DFT results

OH-terminated m-HfO<sub>2</sub>(001) (7.6 bridging OH nm⁻²), surface O atom (bonded to 2 Hf, and to Hf of the adsorbate; 0.1 Å below the adsorbate-free surface's top heavy atom; one of 2 alike) beside the adsorbed product of the step O-H* + (O)2Hf(NMe2)2* → (O)3Hf(NMe2)* + HNMe2 (earlier: Hf(NMe2)4 binds at O-H and loses NMe2 as HNMe2, then the grafted group loses NMe2 as HNMe2 to another O-H), at a coverage of 0.95/nm²
functional: r2SCAN ΔSCF on r2SCAN+rVV10 geometries
remark: its lab check passed, but had no case like this; the product may have lower forms
O 1s binding energy (referenced to the vacuum level of the adsorbate-free surface, calibrated to one measured line): 534.90 eV
ΔBE(O 1s) vs. the substrate peak: -0.41 eV
O 1s initial-state shift vs. the substrate line: -0.54 eV
final-state term of ΔE<sub>B</sub>(O 1s) relative to the substrate peak: 0.13 eV